Task: estimate the DD-r2SCAN result for the N_{O} defect in o-hafnium dioxide (Pca21) (on the O site with 3 Hf neighbours at a mean 2.10 Å, net spin 0 μB at charge +1 and 1 μB at charge 0) (remark: a lower electronic state was found; such values missed their lab check).
Answer: vertical emission energy for radiative electron capture at charge state +1 0.42 eV and vertical photoionization energy for hole emission from charge state +1 6.46 eV